## BaAuAg (C2/m, No. 12), -1.5% uniaxial deformation along [100]
r2SCAN results
lattice constant a: 11.75 Å
lattice constant b: 4.888 Å
lattice constant c: 8.337 Å
density: 8.553 g/cm³
mean distance to the nearest neighbour: 2.998 Å
shortest distance from Au to its first shell of neighbours: 2.798 Å

## WPt5 (P4/mmm, No. 123), under 10 GPa
r2SCAN results
lattice constant a: 2.732 Å
lattice constant c: 11.95 Å
density: 21.58 g/cm³
mean distance to the nearest neighbour: 2.726 Å
shortest distance from W to its first shell of neighbours: 2.721 Å
longest distance from W to its first shell of neighbours: 2.732 Å